Computed values

When Pt3GaSi5 (P-1) is calculated with DFT (r2SCAN), the E_f is -0.5 eV per atom.
When orthorhombic TiOsCl6 (Fdd2, #43) is calculated with r²SCAN+U, the volume per atom is 22 Å³/atom.
We ran DFT (r2SCAN) on hexagonal Be12GeSi8B3C9N3 (P63cm, #185) and found that its volume per atom is 9 Å³/atom.
We ran DFT (r2SCAN) on Sr3Cd2P2Se2 (R-3m) and found that its volume per atom is 27 Å³/atom.
We ran DFT (r2SCAN) on cubic MnB31N32 (P-43m, #215) and found that its volume per atom is 6 Å³/atom.
When the (100) surface of Fe7Ga (I4/mmm) is calculated with DFT (r2SCAN), the work function Φ is 4.8 eV.
We ran DFT (r2SCAN) on cubic HoGa3 (111) (Pm-3m, #221) and found that its specific surface energy is 0.9 J/m^2.
When tetragonal Ba4P2S (100) (I-42d, #122) is calculated with DFT (r2SCAN), the r2SCAN molecular adsorption energy of H2 is -0.10 eV.
We ran r²SCAN+U+rVV10 on monoclinic Co3Mn4O14 (C2, #5) and found that its magnetic moment is 0.0 μ_B/atom.
We ran hybrid DFT (HSE06) on orthorhombic Cu2GeS3 (Cmc21, #36) and found that its E_f is -0.4 eV per atom. Experiment gives Cu2GeS3 (Cc) a formation enthalpy of -213.7 kJ/mol (298 K, EMF).
We ran DFT (r2SCAN) on the (131) surface of LuPtB3 (Cmcm) (remark: on (131), with the saddle 0.84 eV below the gas) and found that its energy barrier for dissociating gaseous H2O on the surface (r²SCAN) is 0.00 eV.
When tetragonal Mg3HgBe4F16 (P-4, #81) is calculated with DFT (r2SCAN), the magnetic moment is 0.0 μ_B/atom.
When monoclinic Bi4Ge5O14(CO4) (Pm, #6) is calculated with r²SCANh, the theoretical E_g is 4.4 eV.
We ran HSE06 with spin-orbit coupling where it matters, averaged at 300 K, over all directions on orthorhombic Be4ZrN4 (Cmcm, #63) and found that its direction-averaged hole mass from HSE06 is 1.42 mₑ.
We ran r²SCANh on triclinic BiCu15CdZn8Ge7S32 (P1, #1) and found that its magnetic moment is 0.0 μ_B/atom.
When tetragonal HfZr2Ni2 (P4/mbm, #127) is calculated with DFT (r2SCAN), the volume per atom is 18 Å³/atom.
When orthorhombic RhPt2 (Immm, #71) is calculated with r²SCAN+rVV10, the calculated density is 18.52 g/cm3, the E_hull (compound itself excluded from the hull) is -1 meV per atom, the cohesive energy per atom is 6.05 eV per atom and the density of states at the Fermi level is 1.16 per eV per atom.
We ran r²SCAN+rVV10 on GeOsS (Pmn21) and found that its magnetic moment is 0.0 μ_B/atom.
When a neutral iron vacancy in cubic WMnFeAl (F-43m, #216) is calculated with DFT (r2SCAN), the ΔM_tot per vacancy is 0.00 μ_B.
We ran hybrid DFT (HSE06) on rhombohedral YSc7C6 (R3, #146) and found that its theoretical E_g is 1.0 eV.
We ran DFT (r2SCAN) on hexagonal Ta8Si3B12 (P-62m, #189) and found that its calculated density is 10.81 g/cm3, its E_hull (compound itself excluded from the hull) is 111 meV per atom, its cohesive energy per atom is 7.20 eV per atom and its density of states at the Fermi level is 0.38 per eV per atom.
We ran DFT (r2SCAN) on trigonal Ti35N36 (P-31m, #162) and found that its shear modulus of elasticity is 201 GPa and its Young's modulus is 490 GPa.
When tetragonal Li4NH (I41/a, #88) (ion: Li, by: vacancy, directions: 3) is calculated with a search for hops corrected in HSE06 (with a learned potential, which alone relaxed some or all structures), the Li vacancy migration barrier for 3D diffusion (HSE06) is 0.37 eV.
When tetragonal CsRu2Sb2 (I4/mmm, #139) is calculated with r²SCAN+rVV10, the calculated density is 6.97 g/cm3, the E_hull (compound itself excluded from the hull) is 131 meV per atom, the cohesive energy per atom is 4.14 eV per atom and the density of states at the Fermi level is 0.66 per eV per atom.
We ran DFT (r2SCAN) on orthorhombic Sr2Ga3Ge (012) (Fmmm, #69) and found that its specific surface energy is 0.8 J/m^2.
We ran r²SCAN+U+rVV10 on rhombohedral LiNiF6 (R-3, #148) and found that its max. atomic moment is 0.14 μ_B, its J_s is 0.14 T, its absolute DOS spin polarization at E_F is 100 % and its energetic preference for ferromagnetism over the lowest-lying alternative ordering is 109 meV per magnetic atom.
We ran DFT (r2SCAN) on tetragonal HgIn2SnS6 (211) (I41/amd, #141) and found that its specific surface energy is 0.4 J/m^2.
When monoclinic CdZnSnGeN4 (Pc, #7) is calculated with r²SCAN+rVV10, the E_f is -0.2 eV per atom.
When orthorhombic NaBaB6Se (C2221, #20) is calculated with DFT (r2SCAN), the theoretical direct gap E_g^dir is 0.59 eV.
When monoclinic AlMo3Si2(NH)2(OH)N6 (Cm, #8) is calculated with the RPA on parting layers (on PBEsol's orbitals, with r²SCAN+D4's spacing and relaxation), the RPA exfoliation energy is 84.2 meV/Å².
We ran DFT (r2SCAN) on cubic NiCuZnGa (F-43m, #216) and found that its theoretical E_g is 0.0 eV.
When tetragonal Ir6ZnAl5 (P4/mmm, #123) is calculated with DFT (r2SCAN), the volume per atom is 13 Å³/atom.